Simulation summary

| formula | space group | system | functional | result |
|---|---|---|---|---|
| K2YO6I | Fm-3m | +2% biaxial strain in the (001) plane | DFT (PBEsol) | total energy per atom referenced to zero strain 9.291 meV per atom; mean in-plane stress σ_∥ (positive = tensile) 5.323 GPa |
| Al2S3 | C2/m | -1% biaxial strain in the (001) plane | rVV10 | total energy per atom referenced to zero strain 1.741 meV per atom; mean in-plane stress σ_∥ (positive = tensile) -1.247 GPa |
| HfTi3Si2C6 | P3m1 | -1.5% biaxial strain in the (0001) plane | PET-OMat-S (machine-learned potential) | total energy per atom referenced to zero strain 5.605 meV per atom; mean in-plane stress σ_∥ (positive = tensile) -4.780 GPa |
| AlSiCN | P3m1 | (0001) plane strained biaxially by -2.4% | DFT-LDA | total energy per atom referenced to zero strain 21.23 meV per atom; mean in-plane stress σ_∥ (positive = tensile) -14.48 GPa |
| 2H-SnS2 | - | shear strain of +4.5% between the [11-20] and [1-100] directions | r2SCAN+rVV10 | total energy per atom referenced to zero strain 7.338 meV per atom; shear stress component 2.268 GPa |
| SnSi7 | P3m1 | +3.6% biaxial strain in the (0001) plane | MS-B86bl | total energy per atom referenced to zero strain 33.00 meV per atom; mean in-plane stress σ_∥ (positive = tensile) 6.402 GPa |
| orthorhombic BaSi2 | Pnma | [001] axis strained uniaxially by +0.5% | r2SCAN meta-GGA | total energy per atom referenced to zero strain 0.115 meV per atom; uniaxial stress σ (positive in tension) 0.241 GPa |
| scheelite LaNbO4 | - | (001) plane strained biaxially by +0.8% | DFT (PBEsol) | total energy per atom referenced to zero strain 1.365 meV per atom; mean in-plane stress σ_∥ (positive = tensile) 1.968 GPa |
| Pb3SnSe3Te | R3m | (0001)-plane biaxial strain: -3%, cell clamped out of plane | r2SCAN meta-GGA | total energy per atom referenced to zero strain 20.05 meV per atom; mean in-plane stress σ_∥ (positive = tensile) -3.743 GPa |
| Ca2PF | Pmmn | (001) plane strained biaxially by +2% | MS1 | total energy per atom referenced to zero strain 5.699 meV per atom; mean in-plane stress σ_∥ (positive = tensile) 2.119 GPa |
| LaCoNiP2 | I-4m2 | +1% biaxial strain in the (001) plane | PET-OMat-S (machine-learned potential) | total energy per atom referenced to zero strain 1.037 meV per atom; mean in-plane stress σ_∥ (positive = tensile) 0.106 GPa |
| La6AsP3Se2 | C2 | (100) plane strained biaxially by +0.8% | PET-OMat-S (machine-learned potential) | total energy per atom referenced to zero strain 1.125 meV per atom; mean in-plane stress σ_∥ (positive = tensile) 0.795 GPa |